First-principles data

| Compound | Space group | Case | Method | Result | expt. |
|---|---|---|---|---|---|
| Ca3PdGa3Ge2 | P-62m | - | r²SCAN | length of lattice vector a 6.960 Å; lattice constant c 4.350 Å; density ρ 5.287 g cm⁻³; average nearest-neighbour interatomic distance 2.794 Å; minimum distance between any two atoms 2.719 Å | - |
| Ru₃Ir₂NiAl₂ | - | thin film exposing the (110) face, film thickness ~8 Å, plane indexed on the ordered lattice | PBEsol | length of lattice vector a 3.861 Å; unit cell dimension b 14.06 Å; average nearest-neighbour interatomic distance 2.510 Å; thickness d from the bottommost to the topmost atom 6.164 Å | - |
| tolovkite (IrSbS) | P213 | - | HSE06 | length of lattice vector a 6.035 Å; density ρ 10.46 g cm⁻³; average nearest-neighbour interatomic distance 2.463 Å; average nearest-neighbor distance around Sb (CN = 4) 2.558 Å | a = 6.036 Å (pyrite type, 298 K, ordered), density = 10.45 g/cm³ (pyrite type, 298 K, ordered, X-ray density) |
| Ti4NbMo3C4 | R3m | - | r²SCAN | length of lattice vector a 5.990 Å; lattice constant c 14.95 Å | - |
| Ba₂P₇Br | P2₁/m | I at the Br position, 1 of 4 replaced | r²SCAN | length of lattice vector a 6.383 Å; unit cell dimension b 6.942 Å; lattice constant c 12.03 Å; average bond length at the dopant site (14 nearest neighbors) 3.774 Å; relative change in volume per atom 0.881 % | - |
| ZnTe (zinc telluride) | P6₄22 | Ti at the Zn position, 1 of 12 replaced | r²SCAN | length of lattice vector a 4.301 Å; lattice constant c 9.797 Å; average bond length at the dopant site (4 nearest neighbors) 2.794 Å; relative change in volume per atom 1.250 % | - |
| Fr12Ga17Sn | Cm | - | r²SCAN | length of lattice vector a 9.016 Å; unit cell dimension b 17.27 Å; lattice constant c 14.14 Å | - |
| Lu₂ZnO₄ | C2/m | - | HSE06 | length of lattice vector a 13.24 Å; unit cell dimension b 3.461 Å; lattice constant c 9.653 Å | - |
| Y₂NiGe₆ | Pm | Hf at the Y position (10-fold site), 1 of 8 replaced | r²SCAN | length of lattice vector a 3.964 Å; unit cell dimension b 4.027 Å; lattice constant c 10.78 Å; average bond length at the dopant site (10 nearest neighbors) 2.958 Å; relative change in volume per atom -1.766 % | - |
| V₂MoMn | P4/mmm | Re at the Mn position, 1 of 8 replaced | r²SCAN | length of lattice vector a 4.201 Å; lattice constant c 2.982 Å; average bond length at the dopant site (8 nearest neighbors) 2.611 Å; relative change in volume per atom 1.008 % | - |
| BaH₂O₇Br₂ | C2/c | - | r²SCAN | length of lattice vector a 12.88 Å; unit cell dimension b 7.941 Å; lattice constant c 9.061 Å; β (conventional cell) 131.7 ° | - |
| ScAsTe | P4/nmm | - | r²SCAN | length of lattice vector a 3.910 Å; lattice constant c 8.770 Å | - |